Ga3 Ni1 S6 in P1 / r2SCAN / ΔHf -0.6 eV atom⁻¹